MoP (P-6m2) | PBEsol | electrical resistivity of a square nanowire 8 nm wide at 300 K (with SOC) 16.4 μΩ cm
Bi4Hf3CsSb (#191) | PBEsol | electrical resistivity of a square nanowire 8 nm wide at 300 K (with SOC) 42.0 μΩ cm
PtPd4Li5 (#187) | PBEsol | electrical resistivity of a square nanowire 8 nm wide at 300 K (with SOC) 7.30 μΩ cm
CuLiSb (#216) | PBEsol | electrical resistivity of a square nanowire 8 nm wide at 300 K (with SOC) 19.9 μΩ cm
Zn2RbSb2 (#139) | PBEsol | electrical resistivity of a square nanowire 8 nm wide at 300 K (with SOC) 32.9 μΩ cm
BeHf2B (#38) | PBEsol | electrical resistivity of a square nanowire 8 nm wide at 300 K (with SOC) 35.5 μΩ cm